{"compound": "monoclinic Ge1 O4 Sr2", "space_group": "No. 11", "system": "pressurized to 4 GPa", "method": "DFT (r2SCAN)", "lowest optical phonon frequency at Γ (imaginary shown as negative) [1/cm]": 19.22, "average electronic part of the relative permittivity": 3.157, "mean long-wavelength refractive index": 1.777}
{"compound": "tetragonal cesium palladium hydride Cs2PdH4", "space_group": "No. 136", "system": "+1.2% [001] uniaxial strain", "method": "DFT (PBEsol)", "lowest optical phonon frequency at Γ (imaginary shown as negative) [1/cm]": 31.05, "average electronic part of the relative permittivity": 3.040, "mean long-wavelength refractive index": 1.744, "birefringence (ne − no)": 0.023}
{"compound": "tetragonal Al4 As2 N1 P1", "space_group": "No. 111", "method": "DFT (r2SCAN)", "lowest optical phonon frequency at Γ (imaginary shown as negative) [1/cm]": 118.8}
{"compound": "orthorhombic copper tin telluride Cu2SnTe3", "space_group": "No. 44", "system": "(010) in-plane biaxial strain of +3%, no out-of-plane cell relaxation", "method": "PET-OMAD-S (machine-learned potential)", "lowest optical phonon frequency at Γ (imaginary shown as negative) [1/cm]": 44.88}